- heavily Cd-doped GaAlAs2 (P-4m2) with 6.25% substitution on the Ga sublattice (6.8×10²⁰ cm⁻³), ordered alloy, periodic array of neutral dopants, at the undoped r2SCAN lattice, no spin-orbit coupling: DFT (r2SCAN) (remark: the same calculation in HSE06 missed its lab check) calculated change in the band gap (undoped host with as many holes in jellium) 0.013 eV, rise of the absorption edge (undoped host with as many holes in jellium) 0.275 eV, optical effective mass (undoped host with as many holes in jellium) 0.486 m_e, unscreened plasma energy (undoped host with as many holes in jellium) 1.39 eV
- ZnTe (F-43m) with Cu replacing 3.12% of the Zn atoms (5.6×10²⁰ cm⁻³), periodic array of neutral dopants, at the undoped r2SCAN+rVV10 lattice, no spin-orbit coupling: LAK on r²SCAN geometries (remark: the same calculation in HSE06 missed its lab check) calculated change in the band gap (undoped host with as many holes in jellium) 0.003 eV, rise of the absorption edge (undoped host with as many holes in jellium) 0.293 eV, optical effective mass (undoped host with as many holes in jellium) 0.530 m_e, unscreened plasma energy (undoped host with as many holes in jellium) 1.20 eV
- P-substituted 2H-MoSe2 (P63/mmc, 1% of Se replaced, N_P = 3.2×10²⁰ cm⁻³), bulk layered crystal, periodic array of neutral dopants, at the undoped r2SCAN+rVV10 lattice, no spin-orbit coupling: LAK on r²SCAN+rVV10 geometries (remark: the same calculation in HSE06 missed its lab check) calculated change in the band gap (undoped host with as many holes in jellium) 0.001 eV, optical effective mass (undoped host with as many holes in jellium) 0.945 m_e, unscreened plasma energy (undoped host with as many holes in jellium) 0.686 eV
- InGaZnO4 (space group R3m) doped with 1.4×10²¹ cm⁻³ Re on 11.1% of the Zn sites, crystal with Ga and Zn in separate layers, periodic array of neutral dopants, at the undoped r2SCAN lattice, site symmetry 1, no spin-orbit coupling: HSE06 on r²SCAN geometries (remark: this method missed its lab check; another form is close in energy, and other methods may prefer it) calculated change in the band gap (undoped host with as many electrons in jellium) -0.130 eV, rise of the absorption edge (undoped host with as many electrons in jellium) 1.257 eV, optical effective mass (undoped host with as many electrons in jellium) 0.443 m_e, unscreened plasma energy (undoped host with as many electrons in jellium) 2.06 eV
- O-doped cubic BN (F-43m) with 1.56% of the N sites substituted (1.3×10²¹ cm⁻³), periodic array of neutral dopants, at the undoped r2SCAN lattice, no spin-orbit coupling: TASK on r²SCAN geometries (remark: the same calculation in HSE06 missed its lab check) calculated change in the band gap (undoped host with as many electrons in jellium) -0.031 eV, optical effective mass (undoped host with as many electrons in jellium) 0.396 m_e, unscreened plasma energy (undoped host with as many electrons in jellium) 2.15 eV